r2SCAN on HSE06 geometries run on wurtzite GaN, N–Al complex (N_{i}–Al_{Ga}), charge 0, spin 1/2, about C1 symmetry, nucleus: Ga with 4 N at 1.91 to 1.95 Å, 2.49 Å from the atom with the most spin (remark: the isotropic part lacks core polarization; in a test radical the isotropic part was over 25% off the all-electron value) finished: isotropic hyperfine parameter a(⁶⁹Ga) = 186 MHz, dipolar hyperfine coupling T(⁶⁹Ga) (A∥ = A_iso + 2T) = 19.9 MHz